First-principles data

compound & space group & case & method & lattice thermal conductivity within one 100 nm grain (a) [W/(m K)] & lattice thermal conductivity within one 100 nm grain (b) [W/(m K)] & lattice thermal conductivity within one 100 nm grain (c) [W/(m K)] \\
\hline
6H hexagonal perovskite Ba$_{3}$Cr$_{2}$MoO$_{9}$ & - & 300 K & r²SCAN+U & 3.8 & 3.8 & 4.3 \\
Ba$_{2}$NiTe$_{4}$O$_{10}$Cl$_{2}$ & P$\bar{1}$, no. 2 & 600 K & r²SCAN+U & 1.0 & 0.79 & 1.2 \\
Co(SO$_{4}$)F & P$\bar{1}$, no. 2 & 300 K & r²SCAN+U & 2.6 & 2.7 & 3.2 \\
Ca6Ni5O15 & P21 & at 600 K & r²SCAN+U & 2.2 & 1.4 & 2.6 \\
Y$_{2}$FeAlO$_{6}$ & P2$_{1}$/c, no. 14 & 300 K & r²SCAN+U & 4.6 & 4.3 & 5.0 \\
SrMg$_{2}$O$_{3}$ & Immm, no. 71 & 600 K & r²SCAN & 4.6 & 5.1 & 3.3 \\
Ge$_{2}$B$_{2}$O$_{5}$ & P1, no. 1 & 300 K & r²SCAN & 1.6 & 1.3 & 2.6 \\
Mg$_{2}$ZnRuO$_{6}$ & R3, no. 146 & 600 K & r²SCAN & 1.6 & 1.6 & 1.4 \\